Formula & Space group & Case & Theory & Result \\
\hline
Rh2Ge & P-62m & - & optB88-vdW & near-Fermi-level density of states (DOS, window half-width ≈ 0.2 eV) 0.865 states/eV per atom \\
1T-VSe2 & P-3m1 & +1.6% biaxial strain in the (0001) plane, other dimensions held & LDA & near-Fermi-level density of states (DOS, window half-width ≈ 0.2 eV) 0.781 states/eV per atom; avg. Fermi velocity v$_{F}$ 2.539 10⁵ m/s; DOS spin polarization near E$_{F}$ 2.08 %; highest spin moment of any atom 0.483 μ_B; E$_{strain}$ 4.939 meV/atom; mean in-plane stress σ$_{∥}$ (positive = tensile) 2.756 GPa \\
Ti$_{2}$CuAg$_{3}$ & P$\bar{6}$m2 & (11$\bar{2}$0) biaxial strain, ε = +0.75% & HSE03 & near-Fermi-level density of states (DOS, window half-width ≈ 0.2 eV) 0.642 states/eV per atom; E$_{strain}$ 1.147 meV/atom; mean in-plane stress σ$_{∥}$ (positive = tensile) 1.426 GPa \\
Zr3CN & R-3 & - & r2SCAN+SOC & near-Fermi-level density of states (DOS, window half-width ≈ 0.2 eV) 0.702 states/eV per atom \\
Co2Sn3Pb & Fmm2 & at 4 GPa & r2SCAN+SOC & near-Fermi-level density of states (DOS, window half-width ≈ 0.2 eV) 0.469 states/eV per atom \\
Ti$_{4}$AlN$_{2}$S & P$\bar{6}$m2 & - & rSCAN & near-Fermi-level density of states (DOS, window half-width ≈ 0.2 eV) 0.486 states/eV per atom \\
MgRu$_{2}$Ge$_{2}$ & I4/mmm & - & HISS & near-Fermi-level density of states (DOS, window half-width ≈ 0.2 eV) 0.111 states/eV per atom; modulus of rigidity (Hill average) 43.63 GPa; Young's modulus (Voigt–Reuss–Hill average) 119.5 GPa; C$_{11}$ 222.0 GPa; C$_{12}$ 131.1 GPa; C$_{13}$ 111.7 GPa \\
BaAg$_{2}$VS$_{4}$ & I222 & - & PBEsol & near-Fermi-level density of states (DOS, window half-width ≈ 0.2 eV) 0.438 states/eV per atom; DOS spin polarization near E$_{F}$ 97.69 %; highest spin moment of any atom 0.907 μ_B \\
Ge$_{2}$Si$_{2}$C & R3m & - & GFN1-xTB (tight binding) & near-Fermi-level density of states (DOS, window half-width ≈ 0.2 eV) 0.082 states/eV per atom \\
PdNiAuIn & Pmmm & -2% biaxial strain in the (001) plane & r²SCAN & near-Fermi-level density of states (DOS, window half-width ≈ 0.2 eV) 0.272 states/eV per atom; E$_{strain}$ 8.957 meV/atom; mean in-plane stress σ$_{∥}$ (positive = tensile) -4.812 GPa \\
MgYScAl & F-43m & - & OFR2 & near-Fermi-level density of states (DOS, window half-width ≈ 0.2 eV) 0.616 states/eV per atom; avg. Fermi velocity v$_{F}$ 3.382 10⁵ m/s \\
ZrRhPtAu & Pmmm & - & PBEsol & near-Fermi-level density of states (DOS, window half-width ≈ 0.2 eV) 0.113 states/eV per atom; modulus of rigidity (Hill average) 104.8 GPa; Young's modulus (Voigt–Reuss–Hill average) 272.1 GPa; Poisson's ratio ν$_{H}$ in the Hill approximation 0.298; polycrystalline longitudinal elastic wave velocity v$_{l}$ 4.898 km/s; polycrystalline shear wave velocity 2.629 km/s \\
IrCo2Si3 & P4/mmm & - & r²SCAN & near-Fermi-level density of states (DOS, window half-width ≈ 0.2 eV) 0.629 states/eV per atom \\
AuCu3Zn4 & P4/mmm & - & TM & near-Fermi-level density of states (DOS, window half-width ≈ 0.2 eV) 0.255 states/eV per atom \\
Sc$_{3}$PdO & I4/mcm & - & LDA & near-Fermi-level density of states (DOS, window half-width ≈ 0.2 eV) 0.933 states/eV per atom \\
CoGe2 & Pnnm & - & PBEsol & near-Fermi-level density of states (DOS, window half-width ≈ 0.2 eV) 0.522 states/eV per atom \\
Hf2WPt & Fm-3m & - & r2SCAN+D3(BJ) & near-Fermi-level density of states (DOS, window half-width ≈ 0.2 eV) 0.226 states/eV per atom; avg. Fermi velocity v$_{F}$ 4.503 10⁵ m/s \\
In2Ga2Sb3As & P3m1 & -3% biaxial strain in the (0001) plane & HSE06 & near-Fermi-level density of states (DOS, window half-width ≈ 0.2 eV) 0.033 states/eV per atom; E$_{strain}$ 19.51 meV/atom; mean in-plane stress σ$_{∥}$ (positive = tensile) -3.582 GPa \\
W5Mo4 & I4/mmm & at 5 GPa & r2SCAN+SOC & near-Fermi-level density of states (DOS, window half-width ≈ 0.2 eV) 0.435 states/eV per atom \\
Ru$_{2}$N & R$\bar{3}$m & external pressure of 8 GPa & r²SCAN & near-Fermi-level density of states (DOS, window half-width ≈ 0.2 eV) 1.013 states/eV per atom; avg. Fermi velocity v$_{F}$ 4.506 10⁵ m/s \\
CrB-type ScSi & Cmcm & under uniaxial strain of -3% in the [010] direction, other dimensions fixed & AM05 & near-Fermi-level density of states (DOS, window half-width ≈ 0.2 eV) 0.522 states/eV per atom; avg. Fermi velocity v$_{F}$ 4.300 10⁵ m/s \\
ScZr$_{4}$ & I4/m & - & PBEsol & near-Fermi-level density of states (DOS, window half-width ≈ 0.2 eV) 1.436 states/eV per atom; modulus of rigidity (Hill average) 33.77 GPa; Young's modulus (Voigt–Reuss–Hill average) 89.74 GPa; C$_{11}$ 125.8 GPa; C$_{12}$ 60.74 GPa; C$_{13}$ 75.62 GPa \\
rutile-type RuO$_{2}$ & - & (110) biaxial strain, ε = +1% & optB88-vdW & near-Fermi-level density of states (DOS, window half-width ≈ 0.2 eV) 0.581 states/eV per atom \\
hexagonal ZrO & - & - & HSE06 & near-Fermi-level density of states (DOS, window half-width ≈ 0.2 eV) 0.018 states/eV per atom \\